First-principles data

| Formula | Symmetry | System | Functional | Remark | Result |
|---|---|---|---|---|---|
| InAs | F-43m | interstitial Cu at the coherent twin boundary on (111), a rotation twin, charge +1 | r²SCAN | - | QTAIM charge of Cu at the energetically most favorable site in the fault 0.18 e; d$_{min}$(Cu–X) at the minimum-energy site in the fault, X = any neighbouring atom 2.477 Å; Bader charge of Cu far from the fault 0.20 e; Cu nearest-neighbour distance far from the fault plane 2.484 Å |
| Cu$_2$O(111) (clean surface) | - | surface Cu atom (bonded to O, and to O of the adsorbate; 0.6 Å below the adsorbate-free surface's top heavy atom) beside reacted MeSO3H (split into CH3O3S (on Cu) and H (on O)), coverage 0.81 per nm² | r2SCAN on r2SCAN+rVV10 geometries | another termination may be more stable; the surface is metastable, as it has a lower form; includes a rearrangement of the slab; other products may be lower | ground-state partial charge on Cu from Bader analysis 0.57 e; Bader charge on Cu in the core-hole state, including the charge of the hole 1.14 e |
| AlMo$_3$ | Pm-3n | Cu-for-Mo substitution (Cu$_\text{Mo}$) | r²SCAN | - | net Bader charge of copper -0.48 e; atomic magnetic moment of copper 0 μ_B; defect relaxation volume -1.3 Å3; minimum Cu-Mo distance 2.53 Å; minimum Cu-Al distance 2.71 Å |
| bare Cu(111) | - | surface Cu atom (bonded to 9 Cu, and to O of the adsorbate; 0.2 Å above the adsorbate-free surface's top heavy atom; one of 2 alike) beside intact adsorbed Hf(OtBu)4, coverage 0.67 per nm² | r2SCAN on r2SCAN+rVV10 geometries | - | ground-state partial charge on Cu from Bader analysis 0.20 e; Bader charge on Cu in the core-hole state, including the charge of the hole 0.70 e |
| gallium arsenide | - | Ga-Cu pair (Ga$_\text{As}$–Cu$_\text{Ga}$), charge -2, atom: Cu with 3 As at 2.33 Å and 1 Ga at 2.66 Å, part of the defect | r²SCAN | - | ground-state q$_{Bader}$(Cu) 0.13 e |
| palladium silicide | P-62m | Cu-for-Si substitution (Cu$_\text{Si}$), the lowest of the inequivalent sites | r²SCAN | - | net Bader charge of copper 0.14 e; atomic magnetic moment of copper 0 μ_B; defect relaxation volume 3.2 Å3; minimum Cu-Pd distance 2.51 Å; minimum Cu-Si distance 2.51 Å |